Simulation summary

At the r2SCAN level, Sr2YTaO6 [P2_1/c] shows a field gradient Vzz (Ta) of 3.43 ×10²¹ V/m², a field gradient's asymmetry (Ta) of 0.71, a quadrupole coupling size (Ta) of 263 MHz and a highest NQR line (Ta) of 53.3 MHz.
According to r2SCAN, Y2NiGe [P21/m] (remark: metallic, and in good metals electrons carry most of the heat) has a bulk over shear modulus of 1.88, a longitudinal sound speed of 4.92 km/s, a transverse sound speed of 2.75 km/s, a mean sound speed of 3.06 km/s, a Debye temperature of 326 K and a minimum lattice thermal conductivity of 0.74 W/(m K).
According to r2SCAN, MgIn5Sn [P4/mmm] has a reflectance (450 nm) of 84 %, a reflectance (550 nm) of 86 %, a reflectance (633 nm) of 86 % and a reflectance (650 nm) of 86 %.
According to r2SCAN, Pb2OBrF [Cmme] has an electrons per atom (filled shells, Br 4p) of 5.5, a band centre from the valence band top (filled shells, Br 4p) of -1.45 eV, an electrons per atom (filled shells, F 2p) of 5.6 and a band centre from the valence band top (filled shells, F 2p) of -3.83 eV.
At the r2SCAN level, KEr(NH2)4 [C2/c] shows a mean Bader charge (K) of 0.84 e, a mean Bader charge (Er) of 2.17 e, a mean Bader charge (N) of -1.38 e and a mean Bader charge (H) of 0.32 e.
At the r2SCAN level, TiFe4Pd [F-43m] shows an absorption of a small sphere in water (400 to 700 nm) of 14 μm²/μm³ and an absorption of a small sphere in water (700 to 1350 nm) of 3.4 μm²/μm³.
According to HSE06, Ca3Co(CN)3 [P6_3/m] has a calculated least direct gap of 2.01 eV and a calculated band gap with spin-orbit coupling of 1.68 eV.
According to r2SCAN, YbNi2B2C [I4/mmm] has a mean Bader charge (Yb) of 1.59 e, a mean Bader charge (Ni) of -0.11 e, a mean Bader charge (B) of 0.53 e and a mean Bader charge (C) of -2.43 e.